Simulation summary

* Ni3Ir2Zn2 (C2/m): r²SCAN calculated bandgap 0.0 eV
* calcium rhodium iridium antimonide Ca2RhIrSb2 (Ibam): HSE calculated bandgap 0.0 eV
* Ag2TeS3 (Cc): HSE calculated bandgap 2.3 eV
* cesium sodium neptunium fluoride CsNa2NpF6 (R3): HSE calculated bandgap 3.3 eV
* HfFeRhGa (F-43m): HSE calculated bandgap 0.0 eV
* Zr-Ni compound Zr3Ni5 (P4/mmm): r²SCAN calculated bandgap 0.0 eV
* calcium cobalt silicide CaCo5Si3 (Cmcm): r²SCAN calculated bandgap 0.0 eV
* C3H12Ga2N2Se7 (P2_1): HSE calculated bandgap 2.5 eV